Al₂O₃ (P3̄m1)
functional: PBE0
calculated smallest direct gap: 7.245 eV
experiment: Al2O3 (α, R-3c): band gap 8.8 eV (direct)

MoSTe (P63mc)
functional: r²SCAN
remark: doubtful: it includes the strain energy of another functional's geometry
formation energy: -0.59 eV per atom